Computed values

monoclinic SrHfRu4Si4 (C2/m, no. 12), -1.6% biaxial strain in the (010) plane | RPBE | density of states within about 0.2 eV of the Fermi level 0.473 states/eV per atom
orthorhombic PbHfO2S (Pmm2, no. 25), at 4 GPa | PBEsol | longest distance from O to its first shell of neighbours 2.030 Å | change in volume -2.961 %
PbSn (I-4m2) | optB88-vdW | volume 32 Å³/atom
orthorhombic TiNbO4 (Cmmm, no. 65), -1.5% uniaxial strain along [100] | PBEsol | density of states within about 0.2 eV of the Fermi level 0.578 states/eV per atom | energy relative to the unstrained cell 3.702 meV/atom | uniaxial stress, positive in tension -7.084 GPa
monoclinic Ru3AuAlB7 (Pm, no. 6), +2% biaxial strain in the (001) plane | PBE | density of states within about 0.4 eV of the Fermi level 0.299 states/eV per atom
triclinic AlBP2 (P1, no. 1), P1 order | PBEsol | energy relative to the P3m1 order -42.12 meV/atom
Zn2SnGeO6 (R3), +1.5% biaxial strain in the (0001) plane | r2SCAN | mean electron mass 0.20 m_e
Re2Ag (Cmmm) | PBE | lowest optical phonon at the zone centre (negative if imaginary) 51.73 cm⁻¹
trigonal Hg3Mg3SeTe5 (P3m1, no. 156) | r2SCAN | density 5.762 g/cm³ | mean distance to the nearest neighbour 2.775 Å | lattice constant a 4.559 Å | lattice constant c 22.28 Å | mean distance from the Mg site to its 4 nearest neighbours 2.767 Å
MgZnSe2 (R3m) | LDA (VWN) | hole mass (harmonic mean over directions) 0.293 m_e
K2AuScCl6 (Fm-3m) | PBEsol | mean electron mass 0.50 m_e
Mg3N2O8 (P21/c) | SevenNet-0 (machine-learned potential) | lowest optical phonon at the zone centre (negative if imaginary) 102.6 cm⁻¹
rhombohedral GaAlO3 (R32, no. 155), R32 order with 29% unlike pairs | MACE-MPA-0+D3(BJ) (machine-learned potential) | volume 9 Å³/atom
trigonal Pt2ZnSe3 (P-3m1, no. 164) | r2SCAN | computed band gap 0.0 eV
B1 TaC, -3% uniaxial strain along [111] | PBE | density of states within about 0.2 eV of the Fermi level 0.314 states/eV per atom | mean Fermi velocity 9.421 10⁵ m/s | energy relative to the unstrained cell 13.47 meV/atom | uniaxial stress, positive in tension -13.03 GPa
hexagonal ScMg2Se3F (P-6m2, no. 187) | PBEsol | lowest optical phonon at the zone centre (negative if imaginary) 87.03 cm⁻¹ | mean electronic relative permittivity 7.887 | long-wavelength refractive index (mean over directions) 2.808